First-principles data

CsNa2H3 in Immm, (100) surface, 8.2 Å film by TPSS -> ionization energy 4.1 eV
EuMoO<sub>4</sub> (001) surface in I4<sub>1</sub>/a, film thickness 8.6 Å by DFT (PBEsol) -> ionization energy 3.8 eV
Sc<sub>2</sub>InAlN<sub>4</sub> (110) surface in P4/mmm, film thickness 8.9 Å by DFT (PBEsol) -> ionization energy 3.9 eV
Cs2SrSn2Se4 in C2/m, (010) surface, 6.3 Å film by hybrid DFT (HSE06) (remark: doubtful: the cells may differ in a second way, such as a distortion that only some of them made, so their differences needn't come from the stated change) -> ionization energy 4.7 eV
K2HOBr in P21/m, (100) surface, 6.3 Å film by WC -> ionization energy 4.5 eV
CuNbO<sub>3</sub> (010) surface in P-1, film thickness 18.0 Å by DFT (r2SCAN) -> ionization energy 5.2 eV
BeP2 in P41212, (001) surface, 12.7 Å film by hybrid DFT (HSE06) -> ionization energy 5.9 eV
SnZnSe<sub>2</sub> in P6<sub>3</sub>mc, nanosheet, 1 ML by DFT (r2SCAN) (remark: doubtful) -> ionization energy 6.4 eV